r2SCAN+rVV10 predicts that a neutral Rb interstitial (Rbᵢ) in rubidium indium molybdate (space group P3̄m1) (36-atom cell) has a computed widest band gap in the vicinity of the Fermi level of 4.463 eV and a computed energy of the lowest unoccupied state relative to the highest occupied state of 0.000 eV.
HSE06 predicts that Ba₂ZnBi₂ (space group C2/c) has a computed widest band gap in the vicinity of the Fermi level of 0.585 eV and a computed energy of the lowest unoccupied state relative to the highest occupied state of 0.585 eV.
vdW-DF2 gives a neutral S vacancy in Zn5S2SeTe2 (space group I-4m2) (30-atom cell) a computed widest band gap in the vicinity of the Fermi level of 1.313 eV and a computed energy of the lowest unoccupied state relative to the highest occupied state of 1.313 eV.
optPBE-vdW predicts that a neutral Hg interstitial (Hgᵢ) in Cs₂HgClBr₃ (space group Immm) (35-atom cell) has a computed widest band gap in the vicinity of the Fermi level of 1.137 eV and a computed energy of the lowest unoccupied state relative to the highest occupied state of 1.137 eV.